Simulation summary

crystal & space group & method & formation enthalpy [eV per atom] \\
\hline
RaPbW₂O₈ & No. 5 & DFT-r2SCAN & -2.4 \\